Simulation summary

amorphous In-Ga-Zn oxide (In:Ga:Zn = 2:3:1), O atom (neighbours Zn at 1.87 Å (which has 3 O), In at 2.15 Å (5 O), In at 2.20 Å (6 O); 2.97 Å from the defect) at an O vacancy holding one H (charge 0; as H on metal; the missing O was bonded to 2 Ga and 1 Zn; nearest metals Zn at 2.1 Å, In at 2.1 Å, In at 2.5 Å, Ga at 3.2 Å and Ga at 3.6 Å) by HSE06 on r2SCAN geometries (remark: not checked against measurements; a learned potential made the glass; this form is never the stable one in HSE06) -> isotropic ¹⁷O hyperfine coupling -87.0 MHz, principal ¹⁷O hyperfine value (smallest in size) -69.0 MHz, principal ¹⁷O hyperfine value (middle in size) -70.0 MHz, principal ¹⁷O hyperfine value (largest in size) -121 MHz
post-reaction complex for the gas-phase silyl transfer WBr5 + Si2H6 → W(SiH3)Br4 + SiH3Br, spin multiplicity 2 by r2SCAN-D4//ωB97X-D3(BJ) (remark: not checked against measurements; strong spin-orbit coupling is left out) -> enthalpy at 298 K relative to the separated reactants -21.9 kJ/mol
I + Lu system (two neutral atoms in free space), lowest state found, impact parameter b = 0, vs. Ecm by scalar-relativistic r2SCAN (remark: not checked against measurements) -> distance of closest approach (at 1 eV) 2.062 Å, distance of closest approach (at 3 eV) 1.985 Å, distance of closest approach (at 10 eV) 1.814 Å, distance of closest approach (at 30 eV) 1.575 Å, distance of closest approach (at 100 eV) 1.261 Å, distance of closest approach (at 300 eV) 0.993 Å
(OH + H)/Ge(100)-(2×1) with one pair on every dimer and all pairs oriented alike along the row, band of the skeletal bend at Hf bonded to three N and O (mixed with the motion of the slab's own bonds; Hf-O stretch of O bonded to Ge and Hf; one mode per cell) at the reacting site after the step O-H* + Hf(NEtMe)4 → O-Hf(NEtMe)3* + HNEtMe, 1.3 nm² supercell by rev-vdW-DF2 (remark: not checked against measurements; the product may have lower forms) -> infrared intensity (per cell, field normal to the surface) 1.9 km/mol
complex formed between Al(CH3)2Cl and CH3 prior to the gas-phase abstraction yielding Al(CH2)(CH3)Cl and CH4, spin multiplicity 2 by r2SCAN-D4//ωB97X-D3(BJ) (remark: not checked against measurements) -> enthalpy at 298 K relative to the separated reactants -34.0 kJ/mol
a regular O atom near the interface of amorphous Al2O3 on amorphous InGaZn4O7, 6.4 Å into the amorphous InGaZn4O7 from interface 1, total charge +1, reaction: O-H → H on another O, sought towards the channel's middle by HISS + transition-state theory with a kT/h prefactor (remark: one path at one site in one model; not checked against measurements) -> log10 of the zero-point-corrected forward rate per second (at 125 °C) 6.9, log10 of the zero-point-corrected forward rate per second (at 400 °C) 9.6
amorphous GaZnO_x (Ga/Zn = 2/1), O atom (neighbours Ga at 1.84 Å (which has 4 O), Ga at 1.85 Å (3 O), Zn at 1.97 Å (4 O); 2.59 Å from the defect) at an O vacancy (charge +1; the missing O was bonded to 2 Ga and 1 Zn; nearest metals Ga at 1.8 Å, Zn at 2.4 Å, Ga at 3.0 Å, Ga at 3.1 Å and Ga at 3.2 Å) by DFT (r2SCAN) (remark: a learned potential made the glass; this form is never the stable one in HSE06) -> net s spin on the atom (in its PAW sphere) 0.007 electrons, net p spin on the atom (in its PAW sphere) 0.059 electrons
non-crystalline InGaZnO4 formed by cooling at 270 kelvin per picosecond, Zn atom (bonded to 3 O; to 4 O without the defect; 2.16 Å from the defect) at an O vacancy (charge 0; the missing O was bonded to 1 In, 1 Ga and 2 Zn; nearest metals Ga at 1.5 Å, In at 1.9 Å, Zn at 2.2 Å, Zn at 2.5 Å and In at 3.5 Å) by HSE06 on r2SCAN geometries (remark: such values missed their lab check; a learned potential made the glass) -> quadrupole coupling C_Q of ⁶⁷Zn 44.3 MHz
wz-Al0.67Sc0.33N with Si and compensating vacancies on 12.5% and 4.17% of the cation lattice sites, respectively, stress-free, single Al24Sc16Si6N48 special quasirandom structure, lowest-barrier path found without constraints for polarization reversal in 48 formula units by HSE06 on r2SCAN+rVV10 geometries (remark: not checked against measurements) -> switching barrier 39.4 meV per formula unit
a-In–Ga–Zn–O with cation ratio In:Ga:Zn = 2:1:2, Zn atom (with a share of the trapped electrons; neighbours O at 1.97, 2.02 and 2.19 Å; nearest metal Ga at 2.55 Å; 1.58 Å from the defect) at an O vacancy (charge 0; the missing O was bonded to 1 In, 1 Ga and 1 Zn; nearest metals Ga at 1.5 Å, Zn at 1.6 Å, In at 2.2 Å, Zn at 3.3 Å and Zn at 3.4 Å) by DFT (r2SCAN) (remark: not checked against measurements; a learned potential made the glass; with the core hole its sign may differ) -> initial-state Zn 1s binding-energy shift (relative to its element's mean in the defect-free film) 0.88 eV, initial-state Zn 1s binding-energy shift (relative to the same atom without the defect) 0.89 eV
(110)-oriented silicon with hydrogen surface termination outside the reaction site, band of the Ge-H stretch of GeH bonded to Ge and two Si (one mode per cell) at the reacting site before the step Cl* + H* → HCl(g) (at two bonded surface atoms (Ge-Cl and Ge-H)), 1.3 nm² supercell by r2SCAN+rVV10 -> harmonic wavenumber 2077 cm-1, anharmonic wavenumber (Morse estimate) 1996 cm-1, harmonic wavenumber with D in place of H 1478 cm-1
aqueous cleavage of the Ti-N bond of Ti(OH)3-NHTi(OH)3 (a cluster model of the oxidised surface of a nitride of Ti) by two HF, 1 M pre-complexed etchant, +3 explicit H2O, new metal-ligand bond forms first by LC-ωPBE-D3(BJ)/SMD//B3LYP-D4 (remark: this method missed its lab check; the change with temperature is unreliable; rough, as its top isn't a saddle; the metal has fewer neighbors than in many solids, so may react far more easily than its film; the metal may hold too few waters; ωB97M-V's barriers on metals are below measured ones; forms with a further bridge, which can be much lower, were left out) -> log10 of the Eyring rate per bond in s⁻¹ (80 °C, 1 mol/L of preassociated etchant) 6.3